Computed values

formula & space group & case & method & remark & result \\
\hline
Sn3ZrSe8 & P-3m1 & - & GGA-PBEsol & - & directional harmonic mean hole mass ⟨1/m_h*⟩⁻¹ 0.260 m₀ \\
NaLaHfSnO6 & R3 & - & WC & doubtful & directional harmonic mean hole mass ⟨1/m_h*⟩⁻¹ 2.961 m₀ \\
SrPbF4 & R-3m & - & mBJ & - & directional harmonic mean hole mass ⟨1/m_h*⟩⁻¹ 4.657 m₀ \\
CoIr3Sb4Se4 & R3 & - & GGA-PBEsol & - & directional harmonic mean hole mass ⟨1/m_h*⟩⁻¹ 0.387 m₀; Voigt–Reuss–Hill shear modulus 85.67 GPa; E_Hill 213.7 GPa; C11 250.6 GPa; C12 83.43 GPa \\
In3Al4P4As3 & R3m & - & r²SCAN & - & directional harmonic mean hole mass ⟨1/m_h*⟩⁻¹ 0.294 m₀ \\
Mg3Hf2TiIr3Ga3 & Imm2 & - & r²SCAN & doubtful & directional harmonic mean hole mass ⟨1/m_h*⟩⁻¹ 0.587 m₀ \\
AgScSO5 & C2/c & - & GGA-PBEsol & - & directional harmonic mean hole mass ⟨1/m_h*⟩⁻¹ 3.106 m₀ \\
CuAu5As2 & I4/mmm & - & r²SCAN & doubtful: two programs disagree under PBEsol & directional harmonic mean hole mass ⟨1/m_h*⟩⁻¹ 0.131 m₀ \\
Zn7S4Se3 & R3m & - & r2SCAN+D4 & - & directional harmonic mean hole mass ⟨1/m_h*⟩⁻¹ 0.438 m₀ \\
BaZnPt2O6 & Amm2 & - & GGA-PBEsol & - & directional harmonic mean hole mass ⟨1/m_h*⟩⁻¹ 3.173 m₀ \\
MgHg2S3 & Cmc21 & - & BLYP & - & directional harmonic mean hole mass ⟨1/m_h*⟩⁻¹ 0.283 m₀ \\
YNbO4 & F-43m & - & vdW-DF3-opt1 & doubtful & directional harmonic mean hole mass ⟨1/m_h*⟩⁻¹ 2.217 m₀ \\
LiNbPtZn & F-43m & - & GGA-PBEsol & - & directional harmonic mean hole mass ⟨1/m_h*⟩⁻¹ 0.213 m₀ \\
Ag2Pb2S3 & C2/m & - & rVV10 & - & directional harmonic mean hole mass ⟨1/m_h*⟩⁻¹ 0.517 m₀ \\
In2Al3As4Sb & R3m & - & LAK & - & directional harmonic mean hole mass ⟨1/m_h*⟩⁻¹ 0.240 m₀ \\
LaAlCl6 & Fm-3m & - & r²SCAN & doubtful & directional harmonic mean hole mass ⟨1/m_h*⟩⁻¹ 1.853 m₀ \\
Y2ScGaN4 & R3m & - & GGA-PBEsol & - & directional harmonic mean hole mass ⟨1/m_h*⟩⁻¹ 0.590 m₀; Voigt–Reuss–Hill shear modulus 80.04 GPa; E_Hill 210.0 GPa; C11 323.3 GPa; C12 138.5 GPa \\
CsGaSe2 & C2/c & - & GGA-PBEsol & - & directional harmonic mean hole mass ⟨1/m_h*⟩⁻¹ 1.253 m₀; Voigt–Reuss–Hill shear modulus 6.87 GPa; E_Hill 17.64 GPa; Hill-averaged Poisson ratio 0.284; speed of sound (longitudinal, polycrystalline) 2.249 km/s \\
Ga2AlAs3 & C2221 & - & GGA-PBEsol & - & directional harmonic mean hole mass ⟨1/m_h*⟩⁻¹ 0.130 m₀; Voigt–Reuss–Hill shear modulus 41.81 GPa; E_Hill 104.7 GPa; Hill-averaged Poisson ratio 0.252; empirically estimated Vickers hardness 6.313 GPa \\
CsNaS & P-6m2 & - & MS-B86bl & - & directional harmonic mean hole mass ⟨1/m_h*⟩⁻¹ 1.068 m₀ \\
Ga2Al4P3Sb3 & P-4m2 & - & DFT-LDA & - & directional harmonic mean hole mass ⟨1/m_h*⟩⁻¹ 0.191 m₀ \\
BaBi2S4 & R-3m & - & r2SCAN+rVV10 & - & directional harmonic mean hole mass ⟨1/m_h*⟩⁻¹ 0.906 m₀ \\
HgPSeS2 & C2/m & - & r2SCAN+D4 & - & directional harmonic mean hole mass ⟨1/m_h*⟩⁻¹ 0.783 m₀ \\
In3Ga2Al2As7 & R3m & - & r²SCAN & - & directional harmonic mean hole mass ⟨1/m_h*⟩⁻¹ 0.115 m₀ \\
Li2HfI6 & R-3 & - & GGA-PBEsol & - & directional harmonic mean hole mass ⟨1/m_h*⟩⁻¹ 0.655 m₀ \\
InZnRhO4 & Imma & - & r²SCAN & - & directional harmonic mean hole mass ⟨1/m_h*⟩⁻¹ 2.101 m₀; highest Gamma-point phonon wavenumber of the calculated cell 621.9 cm-1 \\
CaThI4Br2 & C2 & - & r2SCAN+D4 & doubtful & directional harmonic mean hole mass ⟨1/m_h*⟩⁻¹ 1.375 m₀ \\
Zr2Co2BiSb & P-4m2 & 1 + 1 superlattice & GGA-PBEsol & - & directional harmonic mean hole mass ⟨1/m_h*⟩⁻¹ 1.246 m₀; Voigt–Reuss–Hill shear modulus 77.51 GPa; E_Hill 196.7 GPa; Hill-averaged Poisson ratio 0.269; speed of sound (longitudinal, polycrystalline) 5.129 km/s; polycrystalline transverse sound velocity 2.883 km/s \\
Ag2LiRhH6 & Fm-3m & - & r²SCAN & - & directional harmonic mean hole mass ⟨1/m_h*⟩⁻¹ 1.187 m₀; highest Gamma-point phonon wavenumber of the calculated cell 2075 cm-1 \\
Be4SeO3 & P-43m & - & GGA-PBEsol & doubtful & directional harmonic mean hole mass ⟨1/m_h*⟩⁻¹ 0.741 m₀ \\
Na3LiCl4 & Imm2 & - & r²SCAN & - & directional harmonic mean hole mass ⟨1/m_h*⟩⁻¹ 1.391 m₀; highest Gamma-point phonon wavenumber of the calculated cell 296.5 cm-1; energy of mixing ΔE_mix (reference states: LiCl and NaCl, both in space group P63/mmc) 17.55 meV per atom \\
Sr2CaSbBr2Cl & P4/mmm & - & GGA-PBEsol & - & directional harmonic mean hole mass ⟨1/m_h*⟩⁻¹ 0.301 m₀; Voigt–Reuss–Hill shear modulus 18.85 GPa; E_Hill 46.87 GPa; C11 71.67 GPa; C12 7.82 GPa; C13 8.25 GPa \\